Simulation summary

Crystal  System  Method  Remark  Result
gaseous InI  name: indium monoiodide  PBE0-D3(BJ)//ωB97X-D3(BJ)  not checked against measurements; probably a little low, as the bonds to iodine come out too short  vertical electron affinity EA_v 0.56 eV; vertical detachment energy of the anion 0.72 eV
gaseous MnI2  name: manganese diiodide  ωB97M-V//ωB97X-D3(BJ)  not checked against measurements; probably a little low, as the bonds to iodine come out too short  vertical electron affinity EA_v 1.80 eV; vertical detachment energy of the anion 1.83 eV
gaseous MoCl5(NH2)  name: amidopentachloromolybdenum  ωB97M-V//ωB97X-D3(BJ)  not checked against measurements; far from the other functionals  vertical electron affinity EA_v 4.25 eV; electron affinity (adiabatic) 4.66 eV; vertical detachment energy of the anion 4.86 eV
gaseous ReO2  name: rhenium dioxide  CCSD(T)//ωB97X-D3(BJ)  not checked against measurements  vertical electron affinity EA_v 2.41 eV; electron affinity (adiabatic) 2.47 eV; vertical detachment energy of the anion 2.47 eV
gaseous SiFBrI2  name: bromofluorodiiodosilane  r²SCAN-D4//ωB97X-D3(BJ)  not checked against measurements  vertical electron affinity EA_v 0.39 eV; electron affinity (adiabatic) 1.69 eV; vertical detachment energy of the anion 2.77 eV
gaseous RuMeCl3  name: trichloro(methyl)ruthenium  CCSD(T)//ωB97X-D3(BJ)  not checked against measurements; a ground state's spin is unsure; spin-contaminated  vertical electron affinity EA_v 2.47 eV
gaseous CuH(dmap)  name: (1-dimethylamino-2-propoxo)hydridocopper  B2GP-PLYP-D3(BJ)//ωB97X-D3(BJ)  not checked against measurements; the double hybrid and the other functionals disagree  vertical electron affinity EA_v 1.84 eV; vertical detachment energy of the anion 2.96 eV
gaseous GeCl2I  name: dichloroiodogermyl radical  r²SCAN-D4//ωB97X-D3(BJ)  not checked against measurements; probably a little low, as the bonds to iodine come out too short  vertical electron affinity EA_v 2.83 eV; vertical detachment energy of the anion 4.08 eV
gaseous GeBr3I  name: tribromoiodogermane  CCSD(T)//ωB97X-D3(BJ)  not checked against measurements; probably a little low, as the bonds to iodine come out too short  vertical electron affinity EA_v 1.35 eV; vertical detachment energy of the anion 3.18 eV
gaseous SnMe2I  name: iododimethyltin  ωB97M-V//ωB97X-D3(BJ)  not checked against measurements; probably a little low, as the bonds to iodine come out too short  vertical electron affinity EA_v 1.69 eV; vertical detachment energy of the anion 2.84 eV
gaseous ZrClI  name: chloroiodozirconium  CCSD(T)//ωB97X-D3(BJ)  not checked against measurements; probably a little low, as the bonds to iodine come out too short  vertical electron affinity EA_v 1.51 eV
gaseous Nb(OMe)2  name: dimethoxoniobium  CCSD(T)//ωB97X-D3(BJ)  not checked against measurements; spin-contaminated  vertical electron affinity EA_v 0.50 eV
gaseous RuO3  name: ruthenium trioxide  r²SCAN-D4//ωB97X-D3(BJ)  not checked against measurements  vertical electron affinity EA_v 2.53 eV; electron affinity (adiabatic) 3.00 eV
gaseous SnI3  name: tin triiodide  ωB97M-V//ωB97X-D3(BJ)  not checked against measurements; probably a little low, as the bonds to iodine come out too short  vertical electron affinity EA_v 3.15 eV; vertical detachment energy of the anion 4.08 eV
gaseous SeI4  name: selenium tetraiodide  B2GP-PLYP-D3(BJ)//ωB97X-D3(BJ)  not checked against measurements; probably a little low, as the bonds to iodine come out too short  vertical electron affinity EA_v 2.74 eV; vertical detachment energy (VDE) of the structurally rearranged anion 3.83 eV
gaseous ZnFI  name: fluoroiodozinc  r²SCAN-D4//ωB97X-D3(BJ)  not checked against measurements; probably a little low, as the bonds to iodine come out too short  vertical electron affinity EA_v 0.46 eV; vertical detachment energy of the anion 2.37 eV